Computed values

Calculations on an unsupported 6-cation-layer (010) slab cleaved from ferroelectric o-HfO2 (Pca21) (polar axis along c, 1 HCl adsorbed on each surface per 26 Å² cell) with r2SCAN+rVV10 (remark: not checked against measurements) yield an average M–OH bond length for surface OH coordinated to 2 cations of 2.08 angstrom and a mean Bader charge q_B of surface OH species shared by 2 metal centres of -0.66 e.

Calculations on a free-standing (001)-cut slab of Pbca TiO2 (brookite) containing 6 layers of metal atoms (indexed in a 9.2 × 5.4 × 5.1 Å basis, double-sided HF adsorption, 2 per side per 50 Å² cell) with r2SCAN+rVV10 (remark: not checked against measurements) yield an average M–OH bond length for surface OH coordinated to 2 cations of 2.01 angstrom and a mean Bader charge q_B of surface OH species shared by 2 metal centres of -0.60 e.

Calculations on a free-standing (111) film of 2 cation layers cut from polar orthorhombic (Pca21) ZrO2 (polar axis c, with 4 H2O taken up on each face per 46 Å² cell) with r2SCAN+rVV10 (remark: not checked against measurements) yield a mean bond distance to the cations for 2-coordinate OH on the positively polarised face of 2.21 angstrom, a mean q_Bader of OH bound to 2 cations (P+ surface) of -0.71 e, a mean bond distance to the cations for 3-coordinate OH on the positively polarised face of 2.32 angstrom, a mean q_Bader of OH bound to 3 cations (P+ surface) of -0.71 e, an average cation–H2O bond length for 1-fold coordinated H2O on the positive polar surface of 2.41 angstrom and a mean atoms-in-molecules (AIM) charge of H2O linked to 1 cation on the positively poled face of -0.02 e.

Calculations on an unsupported 6-cation-layer (001) slab cleaved from ferroelectric o-Hf0.5Zr0.5O2 (Pca21) (polar axis along [001], Hf and Zr ordered in alternate layers, 1×2 supercell, OH⁻ and H⁺ adsorbed on the positive and negative faces respectively, 3 of each per 53 Å²) with r2SCAN+rVV10 (remark: not checked against measurements) yield a mean bond distance to the cations for 2-coordinate OH on the positively polarised face of 2.20 angstrom and a mean q_Bader of OH bound to 2 cations (P+ surface) of -0.69 e.

With r2SCAN+rVV10, we obtain for a free-standing (001) film of 6 cation layers cut from β (C2/m) Ga2O3 (indexed on a 12.2 × 3.0 × 5.8 Å cell, 2×1 cell, with 4 H2O taken up on each face per 37 Å² cell) (remark: not checked against measurements) an average M–OH bond length for surface OH coordinated to 2 cations of 1.94 angstrom, a mean Bader charge q_B of surface OH species shared by 2 metal centres of -0.66 e and a Bader charge averaged over surface H2O species that bind no cation of 0.00 e.